First-principles data

NbTe₆W₂ [Cm]
functional: r²SCAN
density of states within about 0.2 eV of the Fermi energy: 0.455 states/eV per atom

CuOPTh [P4/nmm], under biaxial strain of +2% in the (110) plane
functional: r2SCAN+SOC
density of states within about 0.2 eV of the Fermi energy: 0.034 states/eV per atom

AlPt₂ [P6₃/mmc]
functional: r²SCAN
a: 4.294 Å
c-axis length: 5.538 Å
ρ_calc: 15.66 g cm⁻³
nearest-neighbor distance averaged over all atoms: 2.576 Å

NiPtTi₂ [P2₁/m]
functional: mBEEF
remark: doubtful: it includes the strain energy of another functional's geometry
E_form: -0.76 eV/atom

Ba₂CaSSe₃Sr [P1]
functional: SevenNet-l3i5 (machine-learned potential)
mean atomic volume: 32.1 Å³/atom

FeMnNiPt₃ [P4mm], at a pressure of 4 GPa
functional: PBEsol
remark: not the ground state
volumetric strain: -2.867 %

Cu₃W [Fm-3m], under biaxial strain of -3.6% in the (001) plane
functional: rSCAN
remark: doubtful: the average over energy may be far from the value at the Fermi level itself, and can even change the other way
density of states within about 0.2 eV of the Fermi energy: 0.553 states/eV per atom

Mg₄RbSb₃ [P4/mmm]
functional: HSE06
E_form: -0.59 eV/atom

CdPb₃S₄ [Pmn2₁]
functional: r²SCAN
hole effective mass (harmonic mean over directions): 0.156 m₀

NaAg2TlSe2 [P-3m1]
functional: GAM
mean atomic volume: 28.2 Å³/atom

Ba₆K₃O₃P₂Sb [C2/m]
functional: PBEsol
mean atomic volume: 28.1 Å³/atom

Hg₅S₂Te₄Zn [P3m1]
functional: PET-OMat-S (machine-learned potential)
Voigt–Reuss–Hill shear modulus: 14.48 GPa
aggregate Young's modulus Y (VRH): 38.47 GPa
elastic stiffness constant C11: 60.55 GPa
elastic stiffness constant C12: 26.06 GPa
elastic stiffness constant C13: 23.91 GPa
elastic stiffness constant C33: 68.56 GPa

Al₄Ir₄Mn₂NiPtTi₄ [I-42m]
functional: MACE-MPA-0 (machine-learned potential)
E_form: -0.81 eV/atom

PbSSeZn [P6₃mc]
functional: B3PW91
computed minimum direct band gap: 2.703 eV

As₃GaIn₃P [P4/mmm], under biaxial strain of -2.4% in the (001) plane
functional: PBEsol
density of states within about 0.2 eV of the Fermi energy: 0.508 states/eV per atom
strain energy Es: 15.04 meV per atom
mean biaxial stress (tension positive): -4.832 GPa

Ca₃Ga₄Pb₂ [C2/m]
functional: optB86b-vdW
computed band gap: 0.00 eV